First-principles data

CaZnGa in C2/m by r²SCAN → elastic stiffness constant C<sub>11</sub> 97.3 GPa, elastic stiffness constant C<sub>12</sub> 28.7 GPa, elastic stiffness constant C<sub>13</sub> 27.7 GPa, elastic stiffness constant C<sub>22</sub> 130 GPa, elastic stiffness constant C<sub>23</sub> 25.6 GPa, elastic stiffness constant C<sub>33</sub> 107 GPa
CoMnS<sub>4</sub> in P2<sub>1</sub>/c by r²SCAN → Co local moment 1.11 μ_B, Mn local moment -1.21 μ_B
LiCeYS<sub>4</sub> in Imma by r2SCAN+rVV10 → formation energy relative to the convex hull 84 meV per atom, cohesive energy per atom 5.26 eV atom⁻¹, theoretical density 3.43 g/cm^3
Y3Ni2Ge3 in Cmcm by r²SCAN → formation enthalpy -0.88 eV atom⁻¹
HfCrMn in Imma by r²SCAN → colour parameter L* 78, CIE a* 0.00, CIELAB yellow-blue coordinate b* 0.00, CIELAB chroma C* 0.00
MgZn2Al6 in C2/m by r²SCAN (remark: metallic, and in good metals electrons carry most of the heat) → K/G 2.65, longitudinal elastic wave velocity (v<sub>l</sub>) 5.82 km s⁻¹, S-wave velocity V<sub>S</sub> 2.91 km s⁻¹, mean sound speed 3.27 km s⁻¹, θ<sub>Debye</sub> 384 K, κ<sub>min</sub> 1.0 W m-1 K-1
Li<sub>2</sub>CaNpBr<sub>8</sub> in P-1 by r2SCAN+rVV10 → m<sub>e</sub>* at 2° from c 4.8 m0, electron effective mass m<sub>e</sub>* at 16° to [1−10] 30 m0
LaMg<sub>2</sub>Cu<sub>2</sub> in C2/m by r²SCAN → maximum ρλ over the transport axes 22.9 ×10⁻¹⁶ Ω m²